{"compound": "triclinic Ag2CdGa2S8Zn3", "space_group": "#1", "method": "r2SCAN", "one-dimensional r.m.s. amplitude of vibration of silver atoms at 298 K [Å]": 0.150, "one-dimensional r.m.s. amplitude of vibration of cadmium atoms at 298 K [Å]": 0.125, "one-dimensional r.m.s. amplitude of vibration of zinc atoms at 298 K [Å]": 0.111, "one-dimensional r.m.s. amplitude of vibration of gallium atoms at 298 K [Å]": 0.097, "one-dimensional r.m.s. amplitude of vibration of sulfur atoms at 298 K [Å]": 0.102}
{"compound": "orthorhombic MoPt", "space_group": "#51", "system": "at the r²SCAN equilibrium geometry", "method": "RPA", "ΔEf [eV atom⁻¹]": -0.39}
{"compound": "Ta2RhPt", "space_group": "P4/mmm", "method": "r2SCAN", "electric field gradient (EFG) Vzz at tantalum nuclei [×10²¹ V/m²]": -2.35, "quadrupole asymmetry parameter for tantalum": 0.23, "Ta NQCC (absolute value) [MHz]": 180}
{"compound": "orthorhombic Hg2Sr", "space_group": "#74", "method": "r2SCAN", "electric field gradient (EFG) Vzz at strontium nuclei [×10²¹ V/m²]": -0.20, "electric field gradient (EFG) Vzz at mercury nuclei [×10²¹ V/m²]": 31.9, "quadrupole asymmetry parameter for mercury": 0.07}
{"compound": "trigonal FeH8Mg2Sr", "space_group": "#164", "method": "GW (G₀W₀@r2SCAN)", "calculated Eg [eV]": 3.44}
{"compound": "Li2B10H10", "space_group": "P6422", "method": "r2SCAN", "polaronic electron mass [m_e]": 5.5}
{"compound": "tetragonal Co2IrNb2", "space_group": "#127", "system": "193Ir Mössbauer spectrum", "method": "r2SCAN", "quadrupole splitting (QS) at the Ir site [mm/s]": 2.59, "electric field gradient (EFG) Vzz at iridium nuclei [×10²¹ V/m²]": 16.8, "quadrupole asymmetry parameter for iridium": 0.00}
{"compound": "trigonal Hf3IrZn2", "space_group": "#164", "method": "r2SCAN", "electric field gradient (EFG) Vzz at iridium nuclei [×10²¹ V/m²]": 5.16, "quadrupole asymmetry parameter for iridium": 0.00, "Ir NQCC (absolute value) [MHz]": 102, "highest-frequency Ir NQR line [MHz]": 50.9}
{"compound": "hexagonal B2Ir3Sm", "space_group": "#191", "method": "HSE06", "relaxation-time-normalized electrical conductivity of the undoped crystal parallel to the a axis at 300 K [×10¹⁸ per Ω m s]": 270, "relaxation-time-normalized electrical conductivity of the undoped crystal parallel to the a axis at 600 K [×10¹⁸ per Ω m s]": 270, "relaxation-time-normalized electrical conductivity of the undoped crystal parallel to the a axis at 900 K [×10¹⁸ per Ω m s]": 260, "σcc/τ at zero doping and T = 300 K [×10¹⁸ per Ω m s]": 530, "σcc/τ at zero doping and T = 600 K [×10¹⁸ per Ω m s]": 540, "σcc/τ at zero doping and T = 900 K [×10¹⁸ per Ω m s]": 550}
{"compound": "monoclinic BiPd4Pt", "space_group": "#12", "method": "r2SCAN", "width of the hyperbolic region [eV]": 0.00}
{"compound": "CsRb2AuO", "space_group": "P4/mmm", "system": "197Au Mössbauer spectrum", "method": "r2SCAN+rVV10", "quadrupole splitting (QS) at the Au site [mm/s]": -0.06, "electric field gradient (EFG) Vzz at gold nuclei [×10²¹ V/m²]": -0.60, "quadrupole asymmetry parameter for gold": 0.00}
{"compound": "non-crystalline Ge47Sb15Se38 (at.%)", "method": "r2SCAN with HSE06's shift", "remark": "a learned potential made the glass; this method failed a lab check: Tauc gap, between like materials", "calculated Tauc gap [eV]": 0.594}